{"formula": "6-manganese tetraphosphide", "experiment": "density = 4.07 g/cm³ (triclinic 6-layer (6L), 298 K, X-ray density)", "xc": "r²SCAN", "shear elastic modulus [GPa]": 126, "Young's modulus E [GPa]": 294, "Poisson's coefficient ν": 0.16, "crystal density [g/cm^3]": 4.10, "bulk modulus [GPa]": 144, "universal anisotropy index (5G_V/GR + KV/KR − 6)": 0.29}
{"formula": "Y3IrAg2", "sg": "No. 164", "xc": "r²SCAN", "formation enthalpy [eV atom⁻¹]": -0.54}